Computed values

compound, symmetry, method, result
Nb6RuIr, "Pm-3, cubic", r2SCAN, niobium electric field gradient (V_zz) 10.0 ×10²¹ V/m²; electric field gradient asymmetry η at the niobium nucleus 0.05; Nb quadrupolar coupling constant C_Q (absolute value) 77.6 MHz; highest ν_NQR(Nb) 12.9 MHz; ruthenium electric field gradient (V_zz) 0.00 ×10²¹ V/m²; iridium electric field gradient (V_zz) 0.00 ×10²¹ V/m²
CuSbBO5, "C2/c, monoclinic", r2SCAN, cell volume per atom 10.4 Å^3/atom
YBi2O4Se, P4/mmm, r2SCAN, average QTAIM charge of Y 2.28 e; average QTAIM charge of Bi 1.83 e; average QTAIM charge of O -1.31 e; average QTAIM charge of Se -0.72 e
Nb2GaAl, "P21/m, monoclinic", r2SCAN, mean interband ε″ (800–2500 nm) 36
BaAg2SiTe4, "I222, orthorhombic", r2SCAN+rVV10, imaginary dielectric function ε_2 (interband only) at 0.5 eV 0.41; imaginary dielectric function ε_2 (interband only) at 0.75 eV 0.29; imaginary dielectric function ε_2 (interband only) at 1 eV 0.29; imaginary dielectric function ε_2 (interband only) at 1.25 eV 0.36; imaginary dielectric function ε_2 (interband only) at 1.5 eV 0.50; imaginary dielectric function ε_2 (interband only) at 2 eV 1.7
LaAgSi, "P-6m2, hexagonal", r2SCAN, closest Ag–Si contact distance 2.54 angstrom; closest La–Ag contact distance 3.32 angstrom
Ca2AgCoF8, "Cmmm, orthorhombic", r2SCAN+U, average QTAIM charge of Ag 1.05 e; average QTAIM charge of Ca 1.69 e; average QTAIM charge of Co 1.81 e; average QTAIM charge of F -0.78 e
CoNi9Ge2, "P4/mmm, tetragonal", r2SCAN, single-crystal elastic constant C11 309 GPa; single-crystal elastic constant C12 166 GPa; single-crystal elastic constant C13 167 GPa; single-crystal elastic constant C33 302 GPa; single-crystal elastic constant C44 121 GPa; single-crystal elastic constant C66 126 GPa
Mg2GeTe4, "Pnma, orthorhombic", r2SCAN+rVV10, E_f -0.59 eV atom⁻¹
YHfRu2, "Fm-3m, cubic", r2SCAN, electronic density of states N(E_F) with SO coupling 0.40 per eV per atom; SOC-corrected cohesive energy 6.13 eV atom⁻¹
Nb2Au3, "I4/mmm, tetragonal", r2SCAN, closest Nb–Au contact distance 2.87 angstrom; NN Au–Au separation 2.91 angstrom
Ca5CuGa4, "P4/mmm, tetragonal", r2SCAN, Ca 3d projected DOS at the Fermi level (states/eV per Ca atom) 0.36; Cu 3d projected DOS at the Fermi level (states/eV per Cu atom) 0.060; Ga 4s projected DOS at the Fermi level (states/eV per Ga atom) 0.040; Ga 4p projected DOS at the Fermi level (states/eV per Ga atom) 0.50
KTe2O6, "C2/m, monoclinic", r2SCAN, m_e* at 6° from a 0.92 m_e; electron effective mass along [010] 1.2 m_e; m_e* (6° from c*) 1.9 m_e
C9H10EuNO12, "P-1, triclinic", r2SCAN+rVV10 shifted to the HSE06 gap, "refractive index at 589 nm in a direction 49° from the b axis 1.57; n (λ = 589 nm, E at 46° to a) 1.75; refractive index at 589 nm in a direction 41° from the b axis 1.80"
Ba3AlS5, I4/mcm, r2SCAN+rVV10, worst-axis resistivity scaling figure of merit ρ_0 × λ 57.3 ×10⁻¹⁶ Ω m²; transport spin polarization -88 %
Bi4Cu3V2O14, "P-1, triclinic", r2SCAN, closest V–O contact distance 1.69 angstrom; closest Cu–O contact distance 1.91 angstrom; closest Bi–O contact distance 2.24 angstrom
CuRuF5, "Imm2, orthorhombic", r2SCAN, saturation magnetization 0.24 T; spin polarization at the Fermi level -100 %
Hf4NiIr3, "I4/mmm, tetragonal", r2SCAN, average QTAIM charge of Hf 1.71 e; average QTAIM charge of Ni -0.76 e; average QTAIM charge of Ir -2.03 e
Ba2SrF8, "C2/m, monoclinic", r2SCAN, ΔE_hull 33 meV atom⁻¹; cohesive energy 4.59 eV atom⁻¹; ρ 4.96 g/cm3
MgV5O10, "P1, triclinic", r2SCAN+U, ΔE_hull 91 meV atom⁻¹; ρ 4.14 g/cm3
GeOF2, "Pnna, orthorhombic", r2SCAN+rVV10, m_e* 0.62 m_e
Nb6C5O, "C2/m, monoclinic", r2SCAN, average Bader volume of Nb 11.1 Å³; average Bader volume of C 11.6 Å³; average Bader volume of O 11.3 Å³
K2LiSnF6, R-3m, r2SCAN, band gap E_g neglecting spin-orbit coupling (r2SCAN) 2.62 eV
Au3Sn2Bi2, C2/m, r2SCAN+rVV10, calculated bandgap energy 0.00 eV